Simulation summary

Q: What does r2SCAN+rVV10 give for ZrO2:Ge (Pca2₁, Ge on 6.25% of cation sites) ((001) film at -2% biaxial strain, one quasi-random Zr30Ge2O64 cell)?
A: The average Born effective charge of Ge is 4.48 e, the average Born effective charge of Zr is 5.36 e and the average Born effective charge of O is -2.65 e.

Task: estimate the r2SCAN+rVV10 result for Hf0.5Zr0.5O2 in the tetragonal P42/nmc phase with 6.25% germanium substitution on the cation sublattice (clamped to the polar phase's (111) plane at +3% biaxial strain, in its own lowest orientation, one quasi-random Hf15Zr15Ge2O64 cell) (remark: the tetragonal cell is distorted, and is tetragonal only on average).
Answer: average Born effective charge of Ge 3.91 e, average Born effective charge of Hf 5.22 e, average Born effective charge of Zr 5.31 e and average Born effective charge of O -2.59 e

Task: estimate the r2SCAN+rVV10 result for tetragonal (P42/nmc) Hf0.5Zr0.5O2 with Ge on 3.12% of the cation sites and uncompensated vacancies on 3.12% of the O sites (stress-free, one quasi-random Zr16Hf15GeO62 cell).
Answer: average Born effective charge of Ge 1.32 e, average Born effective charge of Hf 5.34 e, average Born effective charge of Zr 5.45 e and average Born effective charge of O -2.72 e